| crystal | case | method | remark | ⁶⁷Zn C_Q [MHz] |
|---|---|---|---|---|
| amorphous InGaZnO4 (cooled at 270 K/ps) | Zn atom (bonded to 5 O at 1.97 to 2.28 Å), defect-free, quenched sample 7 | r2SCAN with semicore states | such values missed their lab check; a learned potential made the glass | -16.3 |